Calculated properties

r2SCAN+rVV10 predicts that a surface O atom (bonded to Si, and to Hf of the adsorbate; 0.3 Å below the adsorbate-free surface's top heavy atom) beside the adsorbed product of the step O-H* + Hf(OMe)4 → O-Hf(OMe)3* + MeOH on hydroxylated α-cristobalite SiO2(101) (single silanols, 4.9 OH/nm²) (adsorbed at a surface density of 0.61 × 10¹⁴ per cm²) (remark: the product may have lower forms) has an interatomic distance between bonded O and Si atoms of 1.60 Å and a substrate–adsorbate bond distance d(O–Hf) of 1.95 Å.